DFT results

* Ag2CdI4 [I-42m], (101) surface, 22.7 Å film: PET-MAD-S 1.6 (machine-learned potential) surface energy 0.1 J/m2
* Ca₅PdAg₄ [#123], (101) facet, film 3.5 angstroms in thickness: PBEsol surface energy 0.9 J/m2